First-principles data

rhombohedral Ga₄AlNAs₄ (space group #160); DFT (PBE); energy of formation -0.25 eV per atom
tetragonal TiVMnRu (space group #99); DFT (PBEsol); energy of formation -0.45 eV per atom
orthorhombic Mn₄Zr₂Si₅ (space group #72); DFT (PBE); energy of formation -0.59 eV per atom
trigonal Cd₈S₄Te₃Se (space group #156); DFT (PBEsol) (remark: doubtful: it includes the strain energy of another functional's geometry); energy of formation -0.48 eV per atom
TaTiSi2 (space group Cmmm); PET-OMAD-S (machine-learned potential); energy of formation -0.45 eV per atom
GeSc2Se2Te2 (space group Imm2); DFT (PBE); energy of formation -0.97 eV per atom
tetragonal MoPb₂ (space group #139); MACE-MPA-0 (machine-learned potential); energy of formation 0.65 eV per atom
trigonal Hf₂ZrS₅Te (space group #156); PBE+D3(BJ); energy of formation -1.53 eV per atom
cubic TiVC₂ (space group #227); SevenNet-l3i5 (machine-learned potential); energy of formation -0.69 eV per atom
tetragonal Hf₂NbN₃ (space group #139); DFT (PBEsol); energy of formation -1.72 eV per atom
rhombohedral AuInSSe (space group #160); DFT (LDA) (remark: doubtful: it includes the strain energy of another functional's geometry); energy of formation -0.25 eV per atom
cubic Rb₂KInF₆ (space group #225); DFT (r2SCAN); energy of formation -2.99 eV per atom